First-principles data

According to DFT-r2SCAN, Zr2TcSi2 in P4/mbm (remark: the magnetic order is undecided) has a net magnetization of 0.0 μB/atom.

According to RPBE, a (001)-oriented surface of MoRu2 in Cmcm (slab: large) has a RPBE-calculated adsorption energy E_ads for CO of -1.64 eV.

At the fully quasi-harmonic phonons in HSE06 (with r2SCAN's k-mesh correction) level, InVO4 in Cmcm shows a directionally averaged coefficient of linear thermal expansion at 300 K from HSE06 within the full quasiharmonic approximation of 5.1 ppm/°C.

According to DFT-r2SCAN, Fe2CoPt5 in Pbam has a shear elastic modulus of 97 GPa and a modulus of elasticity in tension of 255 GPa.

At the r2SCAN+rVV10 level, TlPd2Te3 in P-3m1 shows a density of 8.46 g/cm^3, an energy relative to competing phases of -43 meV atom⁻¹, an atomization energy per atom of 3.51 eV atom⁻¹ and a D(E_F) of 0.14 per eV per atom.

At the DFT-r2SCAN level, a neutral indium vacancy in KPt2In3 in C2/m shows a net moment change per monovacancy (ΔM_vac) of 0.00 μB.

At the the study of a defect in HSE06 (with r2SCAN+rVV10's lattice and size correction) level, Zr on In's site in BiInS3 in P21/m shows a distance of the deepest charge transition level from the closer band edge, calculated with HSE06 of 0.11 eV and a zirconium donor binding energy below the conduction band edge with the HSE06 hybrid functional of 0.11 eV.

According to r2SCAN+rVV10, a (210)-oriented surface of AuGeTe in P213 has an E_vac − E_F of 5.0 eV.

According to r2SCAN+rVV10, La2ZnBi4 in P-4m2 has a shear elastic modulus of 31 GPa and a modulus of elasticity in tension of 80 GPa.

At the DFT-r2SCAN level, the (111) surface of HfVSi in P4/nmm shows a surface energy per unit area of 2.4 J/m^2.

According to RPBE, a (110)-oriented surface of Mg4PtCu in I422 has a DFT-RPBE adsorption energy E_ads of H of -0.20 eV.

According to DFT-r2SCAN, a (110)-oriented surface of Ag2ZnSnTe4 in I-4 has a surface energy per unit area of 0.4 J/m^2.